Calculated properties

DFT-r2SCAN run on Ga12 In1 Y4 (Im-3m) finished: yttrium 4d occupation number per atom = 2.2, barycentre of the filled part of the Y 4d band referenced to the Fermi energy = -2.68 eV, indium 5s occupation number per atom = 0.9, barycentre of the filled part of the In 5s band referenced to the Fermi energy = -6.54 eV, indium 5p occupation number per atom = 2.0, barycentre of the filled part of the In 5p band referenced to the Fermi energy = -4.00 eV
r2SCAN+U run on Cr2 O8 Sn1 Te1 (Cmmm) finished: chromium 3d occupation number per atom = 4.0, occupied Cr 3d band center relative to the valence band maximum = -2.40 eV, tin 5s occupation number per atom = 0.6, occupied Sn 5s band center relative to the valence band maximum = -7.61 eV, tin 5p occupation number per atom = 0.9, occupied Sn 5p band center relative to the valence band maximum = -5.16 eV
DFT-r2SCAN run on F8 Hg3 Pb1 (Pm-3m) finished: fluorine 2p occupation number per atom = 5.7, occupied F 2p band center relative to the valence band maximum = -3.15 eV
DFT-r2SCAN run on B2 La1 N2 Rh2 Y1 (P4mm) finished: rhodium 4d occupation number per atom = 8.2, barycentre of the filled part of the Rh 4d band referenced to the Fermi energy = -3.10 eV, boron 2p occupation number per atom = 2.1, barycentre of the filled part of the B 2p band referenced to the Fermi energy = -4.72 eV, nitrogen 2p occupation number per atom = 4.0, barycentre of the filled part of the N 2p band referenced to the Fermi energy = -4.23 eV